Simulation summary

tetragonal PtIr2Ti3 (space group P4/mmm, No. 123) by DFT-r2SCAN -> lattice parameter a 2.889 angstrom, c-axis length 10.82 angstrom, crystal density 13.30 g/cm³, ⟨d_NN⟩ 2.707 angstrom, shortest interatomic distance 2.687 angstrom
rhombohedral ZnCd6Te7 (space group R3m, No. 160) by DFT-HSE06 -> lattice parameter a 4.597 angstrom, c-axis length 79.01 angstrom
monoclinic Y8MgS4 (space group C2/m, No. 12) by DFT-r2SCAN -> lattice parameter a 18.64 angstrom, unit-cell parameter b 3.875 angstrom, c-axis length 13.18 angstrom
monoclinic BiInAu (space group C2/m, No. 12) by DFT-r2SCAN -> lattice parameter a 7.927 angstrom, unit-cell parameter b 4.578 angstrom, c-axis length 9.146 angstrom, crystal density 10.89 g/cm³, ⟨d_NN⟩ 2.830 angstrom, mean Bi–neighbor distance (3 nearest neighbors) 2.952 angstrom
tetragonal WVSi4 (space group P4/mmm, No. 123), Ge_Si center (next to 5 Si, 1 V and 4 W), 1/16 substitution by DFT-r2SCAN -> lattice parameter a 3.176 angstrom, c-axis length 7.796 angstrom, average nearest-neighbor distance at the 10-coordinate dopant site 2.635 angstrom, relative change in volume per atom 0.825 %
triclinic ordered GaP0.5As0.5 (space group P1, No. 1) by DFT-r2SCAN -> lattice parameter a 3.932 angstrom, unit-cell parameter b 8.782 angstrom, c-axis length 10.40 angstrom
Ag3SnSe4 (space group I-42m), Cu substituting for Ag (site 2 of 2), 1 in 12 by DFT-r2SCAN -> lattice parameter a 5.986 angstrom, c-axis length 11.94 angstrom, average nearest-neighbor distance at the 4-coordinate dopant site 2.400 angstrom, relative change in volume per atom -1.664 %
orthorhombic nickel carbodiimide (space group Cmcm, No. 63) by DFT-PBEsol -> lattice parameter a 3.059 angstrom, unit-cell parameter b 5.258 angstrom, c-axis length 9.177 angstrom
h-barium titanate, P_O center (site 1 of 2), 1/18 substitution by DFT-r2SCAN -> lattice parameter a 5.769 angstrom, c-axis length 14.31 angstrom, average nearest-neighbor distance at the 2-coordinate dopant site 2.521 angstrom, relative change in volume per atom 4.155 %
Mg2Sc2Ag3Zn (space group P-4m2) by DFT-r2SCAN -> lattice parameter a 4.711 angstrom, c-axis length 6.692 angstrom
WC-type NbN (space group P-6m2), Lu substituting for Nb, 1 in 18 by DFT-r2SCAN -> lattice parameter a 2.967 angstrom, c-axis length 2.876 angstrom, average nearest-neighbor distance at the 6-coordinate dopant site 2.302 angstrom, relative change in volume per atom 0.918 %
monoclinic AgAs2 (space group P2_1/c, No. 14), Cd_Ag center, 1/8 substitution by DFT-r2SCAN -> lattice parameter a 6.486 angstrom, unit-cell parameter b 5.510 angstrom, c-axis length 8.478 angstrom, average nearest-neighbor distance at the 5-coordinate dopant site 2.767 angstrom, relative change in volume per atom 1.812 %